Calculations on the initial uptake of bis(ethylcyclopentadienyl)ruthenium after the inhibitor aniline (100 Pa; a full layer wherever it stays) on uncovered TiN(100) vs. amorphous Si3N4 functionalized with NH2 at 4.3/nm² and NH at 4.3/nm² (precursor at 10 Pa) with transition-state theory on optB88-vdW//r2SCAN+rVV10 (no better than guessing on published processes) (remark: r2SCAN+rVV10 missed its lab check on sticking probabilities; first steps on ideal surfaces, not a film's selectivity; one patch of a glass that a learned potential made; the slab has a lower form; this approach missed its lab check on selectivity; uptake on Si3N4 is rough; uptake on TiN(100) may be too low) yield a log10 of the uptake rate on TiN(100) over that on Si3N4 (150 °C) of -10.7, a log10 of the uptake rate on TiN(100) over that on Si3N4 (250 °C) of -8.5 and a log10 of the uptake rate on TiN(100) over that on Si3N4 (350 °C) of -7.1.